{"compound": "gas-phase reaction Sb(OEt)3 → SbH(OEt)2 + MeCHO", "method": "transition-state theory on ωB97M-V//PBE0-D3(BJ)", "remark": "not checked against measurements", "log10 of the high-pressure-limit rate constant in s⁻¹ at 200 °C": -7.9, "log10 of the high-pressure-limit rate constant in s⁻¹ at 300 °C": -4.3, "log10 of the high-pressure-limit rate constant in s⁻¹ at 400 °C": -1.7}